Computed values

crystal; symmetry; case; theory; result
Sr2ZnGeN; No. 11; -; DFT (r2SCAN); DOS within ~0.2 eV of EF 0.521 states/eV per atom
ZrTaRu; I4mm; -; rev-vdW-DF2; "DOS within ~0.2 eV of EF 0.416 states/eV per atom; mean magnitude of the group velocity on the Fermi surface 5.583 10⁵ m/s"
scandium zirconium tin carbide (ScZrSnC); No. 186; -; EV93; DOS within ~0.2 eV of EF 0.275 states/eV per atom
zirconium monogermanide (ZrGe); No. 63; (010) face, 10.1 Å film; HSEsol+SOC; DOS within ~0.2 eV of EF 0.494 states/eV per atom
Cu-Sn compound Cu8Sn; No. 139; (001) face, 3.7 Å film; HISS; DOS within ~0.2 eV of EF 0.272 states/eV per atom
MnAg3S4; I-42m; -; TASK; "DOS within ~0.2 eV of EF 0.390 states/eV per atom; spin polarization near EF 88.27 %; largest local magnetic moment (spin contribution) 3.244 Bohr magnetons"
chromium titanium zirconium nitride (CrTi2ZrN4); No. 160; (11-20) face, 6.1 Å film; BLYP; "DOS within ~0.2 eV of EF 0.486 states/eV per atom; spin polarization near EF 2.10 %; largest local magnetic moment (spin contribution) 2.540 Bohr magnetons"
Ru-Ir-Ni-Al compound RuIrNi2Al4; No. 166; (11-20) face, 4.1 Å film; DFT (PBEsol); DOS within ~0.2 eV of EF 0.591 states/eV per atom